Calculated properties

According to DFT-LDA, BaSrHfZrO6 in C2/c (remark: doubtful: it includes the strain energy of another functional's geometry) has an E$_{mix}$ (ref. BaSrHf$_{2}$O$_{6}$ and BaSrZr$_{2}$O$_{6}$, both Cmcm) of 0.319 meV atom⁻¹.